- trigonal PdHfS2 (P3m1): r²SCAN+rVV10 calculated band gap 0.94 eV
- orthorhombic BaAu2O4 (Pnma): r2SCAN bulk modulus B_0 52 GPa
- trigonal Co3IrPt4 (P-3m1): r2SCAN ρ_calc 17.25 g/cc, E_compound − E_competing phases 86 meV/atom, crystal binding energy relative to isolated atoms 5.55 eV/atom, electronic density of states at the Fermi level N(E_F) 0.67 per eV per atom
- Cu2TiO3 (C2/m): r²SCAN+U bulk modulus B_0 147 GPa